V5Ga [No. 65], same cell size and shape as V5Si
functional: DFT-PBEsol
remark: without LO-TO splitting
highest phonon wavenumber at q = 0 (without LO–TO splitting): 345 cm-1

Ti3ReNi2 [No. 123], uniaxial strain ∥ [100]: +3%, transverse dimensions constant
functional: DFT-r2SCAN
remark: without LO-TO splitting
highest phonon wavenumber at q = 0 (without LO–TO splitting): 307 cm-1